First-principles data

r2SCAN+rVV10 on rescaled r2SCAN geometries run on W in Im-3m, I bound to a monovacancy, vacancies in equilibrium, under 1 bar of I2, if no compound forms (remark: not checked against measurements) finished: log₁₀ ceq (dissolved I atoms per host atom, T = 100 °C) = -72.9, log₁₀ ceq (dissolved I atoms per host atom, T = 400 °C) = -42.6, log₁₀ ceq (dissolved I atoms per host atom, T = 800 °C) = -28.4